Simulation summary

orthorhombic Ba2ScTaO6 (Pmm2) (-2% biaxial strain in the (010) plane) was studied in GGA-PBEsol, where its unit-cell edge length a equals 4.002 angstrom, its lattice parameter b equals 8.381 angstrom, its c lattice constant equals 4.009 angstrom, its theoretical density equals 7.368 g cm⁻³, its avg. NN distance r_NN equals 2.144 angstrom and its minimum distance from O to its nearest neighbors equals 1.964 angstrom. Within GGA-PBE, orthorhombic Sn3Ge5C2 (Imm2) (+1.5% biaxial strain in the (001) plane) is found to have a unit-cell edge length a of 3.963 angstrom, a lattice parameter b of 3.973 angstrom, a c lattice constant of 28.29 angstrom, a theoretical density of 5.542 g cm⁻³, an avg. NN distance r_NN of 2.364 angstrom and a minimum distance from Ge to its nearest neighbors of 2.212 angstrom.